Computed values

1. bare TiN(100), surface Ti atom (bonded to 5 N, and to Cl of the adsorbate; 0.1 Å above the adsorbate-free surface's top heavy atom) beside the adsorbed product of the step ZrCl4 → ZrCl3* + Cl*, coverage 0.86 per nm²: r2SCAN ΔSCF on r2SCAN+rVV10 geometries (remark: its lab check passed, but had no case like this; the product may have lower forms) E_B(Ti 2p3/2) − E_B(substrate Ti 2p3/2) 0.55 eV, Ti 2p3/2 CLS in the initial-state approximation, relative to the substrate peak 0.61 eV, final-state component of the Ti 2p3/2 CLS (referenced to the substrate line) -0.06 eV
2. TiO2(001) (anatase, hydroxylated, terminal OH at 4.7 nm⁻²), surface Ti atom (bonded to 6 O; 1.5 Å below the adsorbate-free surface's top heavy atom) beside intact adsorbed ClF3, adsorbed at an areal density of 0.78/nm²: r2SCAN ΔSCF on r2SCAN+rVV10 geometries (remark: its lab check passed, but had no case like this; the real surface's full reconstruction is left out; partly dissociated, with a bond stretched by over 18%; less sure for a transition metal in a compound) E_B(Ti 2p3/2) − E_B(substrate Ti 2p3/2) -0.04 eV, Ti 2p3/2 CLS in the initial-state approximation, relative to the substrate peak -0.32 eV, final-state component of the Ti 2p3/2 CLS (referenced to the substrate line) 0.28 eV